r2SCAN with HSE06 band edges run on wurtzite ZnSe (P63mc), Zn on Se's site, in the growth that favours it most finished: energy of defect formation with the Fermi level at the gap centre = 2.65 eV